{"formula": "Sc3InN4", "sg": "No. 65", "case": "+1% [001] uniaxial strain", "xc": "DFT-PBE", "longest distance from In to its first shell of neighbours [Å]": 2.346, "mean transverse strain [%]": -0.203}